Computed values

Ta3NbMn4Co8Sb8 in C2 by the study of a magnetic slab (r2SCAN) -> surface enhancement of the magnetic moment of the most magnetic element 0.03 μB
CuMnSe2 in I-42d by the study of a magnetic slab (r2SCAN) -> surface enhancement of the magnetic moment of the most magnetic element -0.14 μB
ordered CoSe0.5S1.5 in P2_1 by the study of a magnetic slab (r2SCAN) -> surface enhancement of the magnetic moment of the most magnetic element 0.01 μB
Rb2MgMn2ZnAs4 in C222 by the study of a magnetic slab (r2SCAN) -> surface enhancement of the magnetic moment of the most magnetic element 0.00 μB